r2SCAN run on tetragonal Co2Pt (I4/mmm) finished: E_form = 0.0 eV/atom
r2SCAN+rVV10 run on Mg5Zn2Se7 (P3m1), (10-12) surface (remark: may be polar) finished: surface formation energy = 0.7 J/m^2
r2SCAN run on orthorhombic V2H (divanadium hydride) (C222) finished: line resistivity at 8 nm linewidth and 300 K (square cross-section, r2SCAN) = 22.9 μΩ cm
r2SCAN run on cubic Ba2OsH6 (Fm-3m) finished: G-modulus = 22 GPa, Young's modulus E = 56 GPa
r2SCAN run on rhombohedral Cu2SnS4 (R-3m) finished: V/N = 19 Å³/atom
Boltzmann equation in PET-MAD, on a structure that the potential relaxed and DFT didn't run on rhombohedral Mg2Pt3O8 (R-3m), temperature: 300 finished: MLIP-BTE ⟨κ_lat⟩ at 300 K = 18.10 W m-1 K-1, phonon thermal conductivity in the direction of highest conductivity at 300 K from Boltzmann transport calculations with an ML potential = 22.22 W m-1 K-1, lattice thermal conductivity along the least conductive direction at 300 K (BTE, machine-learned potential) = 9.86 W m-1 K-1, κL anisotropy (max/min) at 300 K from the phonon BTE with an ML potential = 2.25, mean phonon thermal conductivity κph at 300 K for isotopically pure material (Boltzmann transport, machine-learned force field) = 18.24 W m-1 K-1, MLIP-predicted mean relative line width of the phonon modes at 300 K from the Peierls-Boltzmann equation = 1.66 %
r2SCAN run on V5P3N (P63/mcm) finished: E_form = -0.9 eV/atom
PBEsol run on cubic AcIn3 (Pm-3m), (110) surface finished: surface formation energy = 0.8 J/m^2
r2SCAN run on monoclinic Zr2Al5Si (P21/m), (10-2) surface finished: work function = 4.2 eV
r2SCAN+rVV10 run on cubic Ba2SbBr (Fd-3m) finished: E_form = -1.8 eV/atom
r2SCAN run on monoclinic HBO2 (metaboric acid) (C2) finished: G-modulus = 67 GPa, Young's modulus E = 154 GPa
r2SCAN+rVV10 run on In3AsSe3 (Cm) finished: maximum directional lattice thermal conductivity at 300 K from the Boltzmann transport equation with r2SCAN = 3.46 W m-1 K-1